First-principles data

compound, system, method, remark, result
amorphous In-Ga-Zn oxide (In:Ga:Zn = 2:3:1), "O atom (bonded to 1 In and 2 Ga at 1.86 to 2.24 Å), defect-free, quenched sample 4", r²SCAN, such values missed their lab check; a learned potential made the glass, ¹⁷O NMR quadrupolar coupling parameter C_Q 5.73 MHz; electric field gradient asymmetry parameter 0.48
amorphous Ga-Zn oxide (Ga:Zn = 5:1), "O atom (bonded to 2 Ga and 2 Zn; 3.36 Å from the defect) at interstitial H (charge -1; as a hydroxyl; nearest metals Ga at 2.4 Å, Ga at 2.6 Å, Zn at 2.6 Å, Ga at 2.7 Å and Zn at 2.9 Å)", HSE06 on r²SCAN geometries, "such values missed their lab check; a learned potential made the glass; metals trap two of the electrons; includes a lasting rearrangement of the glass; the sign means little, as η is near 1", ¹⁷O NMR quadrupolar coupling parameter C_Q -3.01 MHz